Computed values

r2SCAN+rVV10 run on H-covered GaN(0001)-(2×2) surface with N adatoms, reaction AlCl3(g) + H* → AlCl2* + HCl(g) (exchange with a surface group; the molecule's Cl atom bonds to the surface group's H atom, and the rest of the molecule stays on the surface) at a surface N adatom, 1.05 nm² surface cell (remark: not checked against measurements; a lower path may exist; no saddle was found) finished: activation barrier from the adsorbed state = 3.80 eV
PBE0-D3(BJ)//ωB97X-D3(BJ) (ωB97X-V for some structures) run on gas-phase ligand exchange Ru(C2H5)Cp(CO)2 + Al(CH3)3 → Ru(C2H5)(CH3)(CO)2 + Al(CH3)2Cp (remark: not checked against measurements; DFT didn't confirm the whole path) finished: ΔHTS (298 K, singlet, step 1 of 2, vs. separated reactants) = 104.4 kJ/mol
r2SCAN+rVV10//rev-vdW-DF2 run on iridium hexafluoroacetylacetonate Ir(hfac)(CO) adsorbate on the Ir(100) surface, hfac: hexafluoroacetylacetonate (remark: the same calculation in rev-vdW-DF2 missed its lab check; a bond is so stretched that an adsorbate may be little more than its pieces) finished: ΔE_form, energy zero set by solid Ir and CH4, H2O, HF and H2 gases = 9.70 eV
DFT-LDA run on P42/nmc-phase Hf0.5Zr0.5O2 whose cation sites are 6.25% Ba and whose O sites are 3.12% vacant, the vacancies compensating the dopant, εxx = εyy = +2% referred to the polar phase's (111) plane, this phase's own lowest-energy orientation, one SQS realization, Hf15Zr15Ba2O62 (remark: the same calculation in r2SCAN+rVV10 missed its lab check; the polar phase is strongly distorted; the tetragonal cell is distorted, and is tetragonal only on average) finished: relative energy (polar Pca2_1 film = 0) = 6.1 meV per formula unit
PBEsol ΔSCF on HSE06 geometries run on amorphous SiO2 film on amorphous InGaZnO4, added F atom (bonded to 1 Ga at 1.91 Å and 1 In at 2.20 Å with an angle of 154°; 6.4 Å into the amorphous InGaZnO4 from the interface) at an O vacancy with added F (charge +1; 6.4 Å into the amorphous InGaZnO4 from the interface) in a stack (remark: atoms' shifts narrowly missed their lab check; one small model of the interface) finished: F 1s core-level binding energy referenced to the a-InGaZnO4 VBM (calibrated against one experimental line) = 684.00 eV
HSE06 hybrid DFT run on O-site N near the a-Al2O3/a-InGa3Zn2O8 interface, z = 0.2 Å into a-InGa3Zn2O8 (z = 0 at interface 1), bonding neighbors: 1 Al, 1 Ga, 1 Zn (remark: one site in one model; this method missed its lab check) finished: A_iso(14N) of the atom with the highest spin population, q = +3 = 23.0 MHz
r2SCAN+rVV10 run on clean silicon (100) surface with p(2×2) dimer buckling, band of the N-C stretch of CH2 bonded to C and N (mixed with the C-C stretch of CH3 bonded to C; the lower in wavenumber of 2 such; 2 modes per cell) at the reacting site after the step Hf(NEtMe)4 → Hf(NEtMe)3* + NEtMe*, cell area 1.2 nm² (remark: the product may have lower forms) finished: ω_harm (lowest mode of the band) = 851 cm⁻¹, ω_harm (highest mode of the band) = 864 cm⁻¹
HSE06+D3(BJ) run on O vacancy near the interface of amorphous Al2O3 on monolayer MoS2, in a-Al2O3, 3.8 Å from interface 2, site bonded to 3 Al, EF at the monolayer MoS2 VBM, referenced to molecular O2 (remark: one site in one model; a nearby site is lower; a lower state of another sort isn't counted; not converged with the cell's size; a lower structure may be missing; not checked against measurements) finished: E_form(q = +2) = 2.11 eV
r2SCAN on PBEsol geometries run on Cu [Fm-3m], randomly placed Ta atoms on Cu sites, 5.8 per 100 lattice sites finished: approximate relative contribution of copper to the PDOS at EF = 76 %, approximate relative contribution of tantalum to the PDOS at EF = 24 %
DD-RSH-CAM run on 2H-molybdenum disulphide [P63/mmc], Si_{S} (remark: not converged with the cell's size) finished: classical energy barrier to non-radiative electron capture by the defect in charge state 0 = 1.89 eV
r2SCAN meta-GGA run on W at a Sc site of the [1-10] Σ3 (112) symmetric tilt grain boundary in ordered L1_2 Al3Sc, most favorable segregation site, 1 solute per 1.64 nm² finished: solute-to-nearest-Al distance for the W solute = 2.67 Å, Bader charge of solute W = -3.55 e, site volume of the W solute from Voronoi tessellation = 15.5 Å^3
rev-vdW-DF2//r2SCAN+rVV10 run on OH-terminated α-cristobalite SiO2(101), 4.9 single SiOH/nm², reaction O-SbBr2* + H2O → O-SbBr(OH)* + HBr (co-reactant's ligand exchange; following O-H* + SbBr3 → O-SbBr2* + HBr; the grafted Sb is bonded to one O of the surface), 1.63 nm² surface cell (remark: not checked against measurements) finished: E_ads of the unreacted molecule (negative = bound) = -0.67 eV, ΔE_rxn from the separated reactants to the separated products = 0.53 eV, ΔE_rxn from the separated reactants to the adsorbed products, prior to desorption = 0.20 eV, desorption energy of the gaseous product = 0.34 eV
HISS run on O vacancy near the interface of Al-doped HfO2/SiO2 on Si(001), 0.5 Å into the amorphous SiO2 from interface 2, the first interface of SiO2 with HfO2 (remark: one site in one model; a metastable level in HSE06; includes a wider rearrangement of the stack; the same calculation in HSE06 missed its lab check) finished: +2/+1 trap level above the silicon valence band edge = 0.83 eV
PBEsol on r2SCAN+rVV10 geometries run on a shorted capacitor of polar (Pca21) ZrO2 (001) between Mo(110) electrodes, 8 cation planes thick, bcc Mo strained to fit the film, abrupt single-domain model, polarization counted from cubic fluorite, with 1/2 H added for each outermost cation at its top interface, polarized toward the top interface (remark: not checked against measurements) finished: top-interface n-type SBH change from its stoichiometric value = -0.06 eV
r2SCAN meta-GGA run on In-Ga-Zn oxide (amorphous, 3:2:1 metal atomic ratio), In atom (bonded to 6 O; to 5 O without the defect; 2.75 Å from the defect) at interstitial H (charge -1; as a hydroxyl; nearest metals Ga at 2.5 Å, Ga at 2.6 Å, Ga at 2.6 Å, In at 2.8 Å and In at 2.8 Å) (remark: not checked against measurements; a learned potential made the glass; it may ionize in a larger cell; metals trap two of the electrons, and in HSE06 such forms are almost never as stable as charge +1; includes a lasting rearrangement of the glass; without the cell's charged background, about 0.2 eV higher per unit of positive charge; with the core hole its sign may differ) finished: In 1s binding energy shift without final-state effects, relative to the In average in the defect-free film = 0.38 eV, change in the atom's initial-state In 1s binding energy on introducing the defect = 0.37 eV
LAK with a full core hole on r2SCAN geometries run on In-Ga-Zn oxide (amorphous, 10:1:1 metal atomic ratio), O atom (neighbours In at 2.08 Å (which has 3 O), In at 2.12 Å (5 O), In at 2.26 Å (5 O), In at 2.52 Å (6 O); 2.87 Å from the defect) at an O vacancy (charge 0; the missing O was bonded to 4 In; nearest metals In at 1.4 Å, In at 2.1 Å, In at 2.2 Å, In at 2.5 Å and In at 3.8 Å), broadening of 1 eV, energy axis shifted so the ZnO peak matches experiment (remark: not checked against measurements; a learned potential made the glass; it may ionize in a larger cell) finished: peak absorption cross section at the oxygen K edge (1st peak out of 3) = 0.77 Mb, peak absorption cross section at the oxygen K edge (2nd peak out of 3) = 0.95 Mb, maximum cross-section of the 3rd of 3 peaks in the O K-edge absorption spectrum = 0.66 Mb
B3LYP-D4/C-PCM run on SiO2 model cluster Si(OH)F2-OSiH3 at the third transition state of its silicon–oxygen bond cleavage by HF in aqueous medium, 2 further explicit waters, etchant at 1 mol/L, associative path; at this point: Si-O breaks finished: internuclear distance of the scissile Si–O bond to the leaving group = 2.238 Å, imaginary-mode frequency νi (magnitude) = 106 cm⁻¹
HSE06 hybrid DFT run on zinc(II) oxide, Cu_{Zn}-Li_{Zn}, charge -1, spin 1/2, about Cs symmetry, nucleus: O with 3 Zn at 1.96 to 1.97 Å and 1 Cu at 2.01 Å, 2.01 Å from the atom with the most spin, mean of 2 alike (remark: the sign means little, as η is near 1) finished: nuclear quadrupole coupling constant of ¹⁷O = 0.61 MHz, EFG asymmetry parameter η = 0.91
PBE0-D3(BJ) on r2SCAN+rVV10 geometries run on amorphous phase of WO3, reaction W-O + H2S → W-SH + H-O of one molecule with one W-O bond, at one 1.7 Å bond picked for a low product, with the attacked W bonded to 4 O, and the leaving O to 1 W (remark: a learned potential made the glass; its cells are open ones, with large voids) finished: computed HOMO–LUMO gap at Γ of the initial molecule-free cell = 4.51 eV, computed Eg(Γ) of the cell in the reactant complex = 4.49 eV
G0W0@ωB97X-D3(BJ)//ωB97X-D3(BJ) run on gaseous Si(CH2tBu)(OMe)3, name: trimethoxy(neopentyl)silane finished: electron binding energy of occupied level 7, numbered downward from the highest with degenerate levels taken together = 12.7 eV, electron binding energy of occupied level 8, numbered downward from the highest with degenerate levels taken together = 12.9 eV, electron binding energy of occupied level 9, numbered downward from the highest with degenerate levels taken together = 13.8 eV, electron binding energy of occupied level 10, numbered downward from the highest with degenerate levels taken together = 15.0 eV, electron binding energy of occupied level 11, numbered downward from the highest with degenerate levels taken together = 15.1 eV, electron binding energy of occupied level 12, numbered downward from the highest with degenerate levels taken together = 15.4 eV
r2SCAN+rVV10 run on ferroelectric orthorhombic (Pca2_1) ZrO2 with 1.56% uncompensated oxygen vacancies (per O site), constrained to polar-phase (001) (ε_biaxial = -2%), own most stable orientation, Zr32O63 per cell finished: cell volume per cation = 33.85 Å^3, σin-plane, mean (+ tensile, − compressive) = -0.2 GPa
DD-RSH-CAM run on disilicon dinitride oxide [Cmc21], K_{Si} finished: distance of the K atom from the lattice site, charge +1 = 2.70 Å
RPBE run on diffusion of the pair of substitutional Ti and a vacancy on Si sites along the (211) twin boundary in C11b MoSi2 (remark: not checked against measurements) finished: E_seg relative to the same defect in bulk MoSi2 (negative = bound) = -1.92 eV
DD-PBE0 on HSE06 geometries run on carbon [Fd-3m], Fe_{C}, charge +1, spin 1/2, about D2d symmetry, nucleus: C with 4 C at 1.54 Å, 3.56 Å from the atom with the most spin, mean of 2 alike finished: isotropic HFCC for ¹³C = 0.33 MHz, b(¹³C) (where A∥ = a + 2b) = 0.53 MHz, site spin magnetisation (Voronoi-cell integration) = 0.000 electrons
ωB97M-V/SMD//B3LYP-D4 with no outer waters run on [TaO(C2H4NO2)2(OH)2]⁻ anion in water, pentagonal bipyramidal, singlet, ligand bound by 2 amine N and 2 carboxyl O; ligand, in any protonation state: glycinate finished: Ta partial atomic charge (IAO) = 1.83 e, mean intrinsic atomic orbital charge per glycinate ligand = -0.42 e, oxo oxygen partial charge from intrinsic atomic orbital analysis = -0.88 e, average IAO charge per hydroxide ligand = -0.56 e, partial charge on the most positive H atom from intrinsic atomic orbital analysis = 0.389 e
PBEsol ΔSCF on r2SCAN+rVV10 geometries run on bare GaAs(110), N atom (bonded to 2 C and Zr; one of 2 alike) of intact adsorbed ZrCp(NMe2)3, coverage 0.74 per nm² (remark: its lab check passed, but had no case like this) finished: EB(N 1s) (adsorbate-free surface E_vac = 0, calibrated to one experimental line) = 403.03 eV
r2SCAN ΔSCF on r2SCAN+rVV10 geometries run on Si0.5Ge0.5(100)(2×1) surface with one chlorine atom bonded to each end of every dimer, surface Cl atom (bonded to Si of the adsorbate; 2.3 Å above the adsorbate-free surface's top heavy atom) beside reacted SiH3(NiPr2) (split into C6H16ClNSi (with Cl from the slab, with no bond to the surface) and H (on Ge)), surface concentration Γ = 0.82 nm⁻² (remark: its lab check passed, but had no case like this; one random arrangement of the alloy; other products may be lower) finished: EB(Cl 2p3/2) (adsorbate-free surface E_vac = 0, calibrated to one experimental line) = 204.47 eV
r2SCAN+rVV10//rev-vdW-DF2 run on the reaction SiHCl3* → SiHCl2* + Cl* on Ni/Si-terminated NiSi(111) precovered with 1.9 dmap per nm², 1.54 nm² cell, dmap: 1-dimethylamino-2-propoxide (remark: the same calculation in rev-vdW-DF2 missed its lab check on clean surfaces' barriers; the layer has a lower arrangement that the search missed; the clean surface was searched harder than the layer; the saddle is mainly another motion than the bond's breaking; the clean surface's cell may differ in width) finished: change in transition-state energy from the clean surface, with both energies relative to the gas = -0.22 eV
r2SCAN meta-GGA run on WN [Pm-3m], Bi migration by the interstitial mechanism finished: Bader charge on Bi at the saddle point = 0.74 e, magnetic moment of Bi at the transition state = 0 μB, saddle-point relaxation volume = 21.9 Å^3, shortest Bi–N separation in the transition-state geometry = 2.21 Å, shortest Bi–W separation in the transition-state geometry = 2.68 Å
LAK on r2SCAN geometries run on amorphous GaZnO_x (Ga/Zn = 1/1), Zn atom (bonded to 5 O; to 4 O without the defect; 3.98 Å from the defect) at interstitial H (charge -1; as H on metal; nearest metals Zn at 1.7 Å, Zn at 1.8 Å, Ga at 3.0 Å, Ga at 3.1 Å and Ga at 3.1 Å) (remark: such values missed their lab check; a learned potential made the glass; usually not the lowest form at this charge) finished: ⁶⁷Zn quadrupole coupling C_Q (eQV_zz/h) = -30.4 MHz
r2SCAN meta-GGA run on In-Ga-Zn oxide (amorphous, 1:4:1 metal atomic ratio), O atom (bonded to 3 Ga; 2.91 Å from the defect) at an O vacancy holding one H (charge +1; as H on metal; the missing O was bonded to 2 Ga and 1 Zn; nearest metals Zn at 1.6 Å, Ga at 1.7 Å, Ga at 3.1 Å, Ga at 3.1 Å and Ga at 3.3 Å) (remark: such values missed their lab check; a learned potential made the glass) finished: C_Q (e²qQ/h) of ¹⁷O = 5.53 MHz, EFG asymmetry parameter η = 0.76
HSE06 on r2SCAN+rVV10 geometries run on layered hexagonal AlN kept flat, O substituting on 6.25% of the anion sites, with vacancies on 2.08% of the cation sites compensating, clamped to the wurtzite phase's (0001) plane at +1% biaxial strain, Al47N45O3 cell (remark: this method missed its lab check) finished: computed VBM–CBM gap (counting any defect levels) = 5.0 eV